Computed values

Within r2SCAN+rVV10, calcium silver rhodium chloride (CaAg₂RhCl₈) (P2/m) is found to have a Rh–Cl nearest-neighbor distance of 2.36 Å, an Ag–Cl nearest-neighbor distance of 2.55 Å and a Ca–Cl nearest-neighbor distance of 2.65 Å.
C₁₂H₁₂Br₂HgN₂ (P1̄) was studied in r2SCAN+rVV10, where its energy above the hull (EAH) equals 192 meV/atom, its cohesion energy equals 4.72 eV/atom, its D_calc equals 2.75 g/cm³ and its ΔEf with SOC equals -0.100 eV/atom.
Within r2SCAN, the (101) surface of SrMgAu (Pnma) (ending in SrAu over Sr) is found to have an E_vac − EF of 2.58 eV.
Within r2SCAN with HSE06 band edges, a N atom occupying an O lattice site (NO) in TiGeO₄ (Cmmm) (Wyckoff position 4h (0.2, 0, 0.5)) is found to have a number of unpaired electrons in the +1 charge state of 0.00, a number of unpaired electrons in the 0 charge state of 1 and a number of unpaired electrons in the -1 charge state of 0.00.
The H–Te complex (Hᵢ–Te(Si)) in Si (silicon) was studied in HSE06, where its spin magnetic moment in the +1 charge state equals 0 μB.
A Zr-on-Ca antisite (ZrCa) in orthorhombic perovskite calcium zirconate (growth conditions most conducive to defect formation) was studied in r2SCAN with HSE06 band edges (remark: further charges may be stable), where its formation energy (charge +2, Fermi level at VBM) equals -8.31 eV, its formation energy (charge +1, Fermi level at VBM) equals -3.39 eV and its formation energy (charge 0, Fermi level at VBM) equals 2.11 eV.
The interchange of one Mg atom and one Ni atom in magnesium nickel boride (Mg₃Ni₂₀B₆) (Fm3̄m) (charge: 0) was studied in r2SCAN, where its total energy change on exchanging the positions of two nearby atoms equals 0.76 eV.
Within r2SCAN, a random alloy of Hf0.233Mg0.767Rh (Pm-3m) is found to have a ΔE_mix of -151.4 meV/atom, an enthalpic interaction parameter of -1.692 eV per shared site, a D_calc of 8.86 g/cm³ and a unit-cell volume increase over the Vegard value of -0.1 %.
Within r2SCAN+rVV10, the (001) face of rubidium barium tantalum sulfide (RbBaTaS₄) (Pnma) (top layer Ba, then 2 S) is found to have a calculated surface electronic gap of 2.77 eV.
The (111) face of B2 ScCd (top layer a half layer of Cd, then Sc) was studied in r2SCAN, where its E_vac − EF equals 3.43 eV.
Within r2SCAN, a random alloy of Y0.208In1.792O3 (Ia-3) is found to have a mean separation between nearest-neighbor yttrium and oxygen atoms of 2.26 Å and a mean separation between nearest-neighbor indium and oxygen atoms of 2.19 Å.
Within r2SCAN, iridium oxide (Ir₂O₅) (C2/c) is found to have a V/N of 10.6 Å^3/atom.
A small electron polaron in magnesium cadmium zinc selenide (Mg₂CdZnSe₄) (I4̄2m) was studied in r2SCAN+rVV10 (remark: no self-trapped carrier was found), where its polaron stabilization energy equals 0.00 eV.
Within r2SCAN with HSE06 band edges, an O atom occupying a P lattice site (OP) in Mg₃P₂ (magnesium phosphide) (Ia3̄) (Wyckoff 24d, x = 0.27, y = 0, z = 0.25) is found to have a (1+/0) charge transition level above the VBM of 1.99 eV and a (1+/0) charge transition level below the CBM of 0.25 eV.
A F atom occupying an O lattice site (FO) in strontium copper oxide (SrCu₂O₄) (I4₁/a) was studied in r2SCAN with HSE06 band edges, where its zero-phonon energy for hole capture at a centre of charge 0 equals 1.55 eV, its reorganisation energy λ for hole capture by a centre of charge 0 equals 0.13 eV, its free-to-bound emission peak (radiative hole capture, initial q = 0) equals 1.42 eV and its FWHM at room temperature of the luminescence from hole capture by a centre of charge 0 equals 0.20 eV.
Within r2SCAN+rVV10, the (100) surface of NbTe4 (P4/ncc) (ending in 2 Te over Te) is found to have a mean of the two principal surface stresses (tension positive) of -0.1 N/m.